- Ag<sub>2</sub>Br<sub>2</sub>I<sub>2</sub>Zn [#1]: PET-OMat-S (machine-learned potential) V/N 34.6 A^3/atom
- Co<sub>5</sub>Ir<sub>2</sub>Ni<sub>3</sub> [#156]: BEEF-vdW magnetic moment 1.14 μ_B/atom
- In<sub>3</sub>Pt<sub>2</sub> [#164], [0001] axis strained by -4.5%, remaining dimensions unchanged: PBEsol density of states within about 0.2 eV of the Fermi energy 0.227 states/eV per atom, total energy per atom referenced to zero strain 32.67 meV per atom, σ (uniaxial, tension positive) -12.60 GPa
- GdKTe<sub>2</sub> [#166], [1-100] axis strained by +1.5%, remaining dimensions unchanged: HSE06 calculated band gap 1.69 eV